Computed values

With r2SCAN+rVV10 on rescaled rev-vdW-DF2 geometries, we obtain for N absorbed interstitially beneath the Al-terminated (110) surface of γ-phase TiAl (indices of the four-atom cell, the most weakly bound atom of an adsorbed layer of 4.4 N atoms/nm² (3 per cell), with the others left on the surface, most stable site up to 2.15 Å deep) (remark: the same calculation in rev-vdW-DF2 missed its lab check on pure metals; the slab may have a lower magnetic state) a ΔE relative to on-surface N of -1.04 eV.
Calculations on interstitial nitrogen under the surface of ferromagnetic nickel(111) (least tightly bound of 2 adsorbed N per cell (4.2 per nm²), incorporated at its most favorable site up to 2.15 Å into the slab, with the others kept on the surface) with rev-vdW-DF2 (remark: this method missed its lab check on pure metals) yield a ΔE relative to on-surface N of 0.50 eV.
With r2SCAN+rVV10 on rescaled rev-vdW-DF2 geometries, we obtain for N absorbed interstitially just under the Al-terminated Al3Ti(110) surface (nitrogen overlayer of 5.7 atoms/nm² (4 per cell), most loosely bound atom at its most stable interstitial site 2.15–5 Å deep, others left adsorbed) (remark: the same calculation in rev-vdW-DF2 missed its lab check on pure metals) a ΔE relative to on-surface N of 0.43 eV.
With rev-vdW-DF2, we obtain for subsurface nitrogen occupying an interstitial position in Mo(100) (least tightly bound of 8 adsorbed N per cell (10.1 per nm²), incorporated at its most favorable site up to 2.15 Å into the slab, with the others kept on the surface) (remark: this method missed its lab check on pure metals) a ΔE relative to on-surface N of 1.67 eV.